Simulation summary

* Ge3Si3N8 (Pm), +1.5% biaxial strain in the (001) plane: DFT-PBEsol electron effective mass 0.36 m0
* Pb2TiSnO6 (Amm2, no. 38): DFT-PBE (remark: doubtful: the cell's symmetry or starting geometry may have kept it from a lower structure) electron effective mass 0.36 m0
* Ge2ZrTiO6 (Pmm2, no. 25): mBJ (remark: doubtful) electron effective mass 2.45 m0
* RbBiZr2O6 (P4/mmm, no. 123): optB88-vdW electron effective mass 0.43 m0